DFT results

TaHfGaN4 (P4_1) by r2SCAN meta-GGA → formation energy -1.20 eV atom⁻¹
Ga6B (Pm-3m) by r2SCAN meta-GGA → formation energy 0.21 eV atom⁻¹